Simulation summary

When triclinic NbMoAs4 (P1, no. 1) is calculated with optB88-vdW, the DOS within ~0.4 eV of EF is 0.421 states/eV per atom.